First-principles data

With DFT (r2SCAN), we obtain for the ZrBi(001) surface (P4/nmm, no. 129) (12.6 Å slab) an electron work function of 4.42 eV.
With DFT (r2SCAN), we obtain for a neutral Nb vacancy (next to 8 Nb) in Nb5W (Cmmm) (24-atom cell) a density of states within about 0.4 eV of the Fermi energy of 1.136 states/eV per atom.
With DFT (PBEsol), we obtain for the CaPdNiAl5(100) surface (Imm2, no. 44) (9.8 Å slab) an electron work function of 4.10 eV.
With DFT (PBEsol), we obtain for the Ag2HgSiSe3Te(010) surface (Cm, no. 8) (16.7 Å slab) a computed band gap of 0.69 eV.
Calculations on the point defect N(O) in HfGeO4 (C2/c, no. 15) (1 in every 16 substituted) with DFT (PBEsol) (remark: doubtful: it relaxed to a cell whose proportions differ from the given one's by over 8%) yield a net spin magnetization integrated over the cell of 1 μ_B and a largest single-site spin moment (m_max) of 0.508 μ_B.
With HISS, we obtain for SrMg4Ga2 (Cmmm) a density of states within about 0.2 eV of the Fermi energy of 0.347 states/eV per atom.
With DFT (PBEsol), we obtain for Cr23C6-type Fe23B6 (remark: doubtful) a density of states within about 0.4 eV of the Fermi energy of 0.905 states/eV per atom.
Calculations on the point defect La(Nb) in A15 Nb3Au (dopant: La, 4.17%) with DFT (r2SCAN) yield an a-axis lattice constant of 5.259 angstrom, an average of the 14 shortest interatomic distances from the doping site of 3.158 angstrom and a relative change in mean atomic volume of 2.474 %.